Formula  Case  Theory  Remark  Result
the aqueous equilibrium [Ag(C2H4NO2)(H2O)2] ⇌ [Ag(C2H4NO2)(OH)]⁻ + H2O + H⁺  ligand, in any protonation state: glycinate  r2SCAN-D4/SMD//B3LYP-D4 with 12 explicit outer waters  the same calculation in ωB97M-V/SMD missed its lab check; the method's mean absolute error on like measurements is 2.6 log units  pKa value at 25 °C 7.4
dissociation of adsorbed BH2OC(CH3)(CHC(CH3)(O)) into acac* and BH2* on Rh(100)  acac: acetylacetonate  rev-vdW-DF2  further bonds break past the saddle  breaking B-O bond distance at the TS 1.98 Å; magnitude of the TS imaginary frequency with the slab atoms held fixed 345 1/cm; net atomic Bader charges summed over the adsorbate in the transition state -0.56 e; ZPE(TS) − ZPE(reactant state) -0.05 eV
amorphous multicomponent oxide with In, Ga and Zn cations in a mole ratio of 2:1:3  Zn atom (bonded to 4 O; to 5 O without the defect; 2.53 Å from the defect) at interstitial H (charge -1; as H on metal; nearest metals Zn at 1.7 Å, Zn at 1.7 Å, Zn at 2.5 Å, Zn at 2.7 Å and In at 3.0 Å)  HSE06 on r2SCAN geometries  such values missed their lab check; a learned potential made the glass; usually not the lowest form at this charge; includes a lasting rearrangement of the glass  ⁶⁷Zn quadrupolar coupling constant C_Q 30.5 MHz
AlN (wurtzite), Zn content 8.33% and Zr content 8.33% of cation sites  (0001) film, biaxial strain ε = +1%, one Al40Zn4Zr4N48 quasirandom cell, lowest-lying unconstrained +P to −P path found, 48 f.u.  DFT-LDA  not checked against measurements  switching barrier E_b 79.9 meV per formula unit
amorphous multicomponent oxide with In, Ga and Zn cations in a mole ratio of 1:4:1  O atom (bonded to 1 In and 2 Ga at 1.92 to 2.20 Å), quenched, defect-free, sample ID 4  r2SCAN with semicore states  such values missed their lab check; a learned potential made the glass  ¹⁷O quadrupole coupling C_Q (eQV_zz/h) 3.30 MHz
pyridine adsorbed on fluorinated bixbyite Y2O3(111), with 9.3 F per nm²  non-dissociative adsorption, θ = 0.52 nm⁻²  RPBE-D3//r2SCAN+rVV10  not checked against measurements; one of several forms of this termination  E_slab+ads − E_slab − E_ads,free -0.93 eV
Co(CO)2* → Co(CO)* + CO* step on a mixed Al/Co-terminated CoAl(110) slab carrying 5.5 co-adsorbed AlCl per nm²  surface cell area 0.91 nm²  r2SCAN+rVV10//rev-vdW-DF2  this method puts whole depositions too far uphill; the layer rearranges into a higher form than its reference, and a lower one may exist; the slab's lower magnetic state isn't used  surface reaction energy ΔE, each adsorbate in its own cell -0.36 eV
low-cristobalite SiO2(101) with 4.9 single silanol groups per square nanometre  reaction O-SbCl2* + H → O-SbCl* + HCl (ligand's removal by a hydrogen atom; following O-H* + SbCl3 → O-SbCl2* + HCl; the grafted Sb is bonded to one O of the surface), 1.63 nm² surface cell  r2SCAN+rVV10  not checked against measurements  adsorption energy before reaction (negative if bound) -0.10 eV; ΔE_rxn from the separated reactants to the separated products -0.63 eV; reaction energy from separated reactants to separated products, best site found -0.78 eV; reaction energy from separated reactants to adsorbed products, before desorption -1.03 eV; E_des (product) 0.40 eV
amorphous multicomponent oxide with In, Ga and Zn cations in a mole ratio of 1:2:1  H that isn't a hydroxyl's at an O vacancy holding one H (charge 0; with one electron trapped on metals)  r2SCAN meta-GGA  not checked against measurements; a learned potential made the glass; such forms are almost never the stable ones; some sites may ionize in a larger cell; some sites have a separate and much higher structure than the next lower charge's  a_iso(¹H), mean of 3 sites with 1 In and 1 Zn bonded 48 MHz
Hf0.5Zr0.5O2:(Al,H) in the polar Pca2₁ phase, 6.25% cation-site Al and 3.12% anion-site H  σ = 0, Hf15Zr15Al2O62H2 SQS (one configuration), homogeneous P reversal through P4_2/nmc  DFT (PBEsol)  the same calculation in r2SCAN+rVV10 missed its lab check; real films switch at far lower fields  intrinsic E_c from the steepest slope of the path (forward) 8.9 MV/cm; intrinsic coercive field from max. dE/dP along the path, backward switching 6.9 MV/cm
surface reaction CH3C(O)CHCHCHCH(ads) + O(ads) → CH2C(O)CHCHCHCH(ads) + OH(ads) on Pt(111)  -  harmonic transition-state theory on optB88-vdW//rev-vdW-DF2  the same calculation in rev-vdW-DF2 missed its lab check on barriers; the barrier may be too low, as DFT didn't follow the whole path  log10 of the forward rate constant in site⁻¹ s⁻¹ at 200 °C and unit coverages 0.4; log10 of the forward rate constant in site⁻¹ s⁻¹ at 300 °C and unit coverages 2.3; log10 of the forward rate constant in site⁻¹ s⁻¹ at 400 °C and unit coverages 3.7; common logarithm of the rate constant of the back reaction in s⁻¹ per site, at 300 °C and unit coverages 3.0
normal spinel magnesium aluminate  manganese atom occupying a magnesium lattice site  r2SCAN with HSE06 band edges  such peaks were too low in GaN; this method missed its lab check on levels  emission maximum assuming radiative electron capture by a center of charge +1 3.31 eV
gaseous Co(iPr-amd)2⁺  triplet, cation of: bis(N,N'-diisopropylacetamidinato)cobalt  ωB97X-D3(BJ)  -  shortest distance from the central cobalt atom to a ligand nitrogen atom 1.887 Å; maximum centre-to-ligand Co–N distance 1.899 Å; minimum bond angle θ(N–Co–N) 70 deg; max. bond angle N-Co-N 169 deg
lutetium-doped ZrO2 in the polar Pca2_1 phase, Lu on 6.25% of cation sites with compensating V_O on 1.56% of O sites  biaxially strained (0%) (001) film, single Zr30Lu2O63 SQS, coherent polarization reversal by exchange of the polar and nonpolar spacer layers  r2SCAN+rVV10  this method missed its lab check; real films switch at far lower fields  intrinsic E_c from the steepest slope of the path (forward) 7.7 MV/cm; intrinsic coercive field from max. dE/dP along the path, backward switching 6.4 MV/cm
near-interface O interstitial at SiO2 on GaN(1-100)  defect bonded to 2 Ga and 1 Si at q = +2 and to 1 Ga and 1 Si at q = -2, located in amorphous SiO2 0.7 Å from interface 1  HISS  one site in one model; shallow levels aren't counted; includes a wider rearrangement of the stack; the defect moves or rebonds away from this site  stable charge state at the VBM of GaN 2 e; lowest-energy charge state with the Fermi level at the GaN CBM -2 e
a shorted capacitor of tetragonal (P4mm) PbZr0.5Ti0.5O3 (001) between Ni-ended NiAl(001) electrodes  16 cation planes thick, ending in (Zr,Ti)O2 below and PbO above, ordered alloy, CsCl-type NiAl strained to fit the film, abrupt single-domain model, polarized toward the top interface  LDA on r2SCAN+rVV10 geometries  the same calculation in HSE06 missed its lab check  n-type Schottky barrier with polarisation pointing away from the interface 1.12 eV; φ_Bn at the interface where P points from the film into the electrode 0.49 eV; hole barrier Φ_h at the interface with negative bound polarization charge 1.23 eV; p-type SBH (polarization into the interface) 1.86 eV